Simulation summary

At the RPBE level, V_O near the SiO2/Si(001) interface (0.0 Å into the Si from interface 1, total charge 0, reaction: Si-Si + HF → Si-F + H-Si) (remark: one path at one site in one model; an end point may not be fully relaxed; more than one step, with one saddle converged; not checked against measurements) shows an energy of the transition state with respect to the neutral site plus free HF of 1.92 eV. According to r2SCAN+rVV10, regular Zn-O bonding site near the all-amorphous interface of HfO2 on InGaZnO4 (0.4 Å into the amorphous HfO2 from interface 1, total charge 0, reaction: among the atoms of Zn-O + HF, a step that breaks Ga-O, Ga-O, Zn-O, Zn-O, O-H, Hf-O and Hf-O and forms Zn-O, O-H and Hf-O) (remark: one path at one site in one model; a more direct path may be much lower; more than one step, with one saddle converged; not checked against measurements) has an energy of the transition state with respect to the neutral site plus free HF of 0.38 eV. At the DFT (r2SCAN) level, regular Zn-O bonding site near the all-amorphous interface of HfO2 on InGaZn4O7 (1.9 Å into the amorphous InGaZn4O7 from interface 2, total charge 0, reaction: among the atoms of Zn-O + HF, a step that breaks Zn-O, Zn-F, O-Hf, Hf-O and O-H and forms Zn-F, O-Hf, O-H and Hf-O) (remark: one path at one site in one model; a more direct path may be much lower; may include a change elsewhere in the stack; an end point may not be fully relaxed; not checked against measurements) shows an energy of the transition state with respect to the neutral site plus free HF of 0.02 eV. At the hybrid DFT (HSE06) level, regular Al-O bonding site near the all-amorphous interface of Al2O3 on InGaZn4O7 (1.3 Å into the amorphous Al2O3 from interface 2, total charge 0, reaction: among the atoms of Al-O + HF, a step that breaks Ga-O, In-O, Zn-F, Zn-O, O-Al, O-H, Al-O and Al-O and forms In-O, Zn-O, O-Al, O-H, O-Al, Al-O, Al-F and Al-F) (remark: one path at one site in one model; a more direct path may be much lower; more than one step, with one saddle converged; not checked against measurements) shows an energy of the transition state with respect to the neutral site plus free HF of 1.82 eV. At the r2SCAN+rVV10 level, a regular Hf-O bond near the interface of amorphous HfO2 on amorphous In2O3 (2.0 Å into the amorphous HfO2 from interface 1, total charge 0, reaction: among the atoms of Hf-O + HF, a step that breaks O-H and forms O-H) (remark: one path at one site in one model; a more direct path may be much lower; not checked against measurements) shows an energy of the transition state with respect to the neutral site plus free HF of -0.57 eV.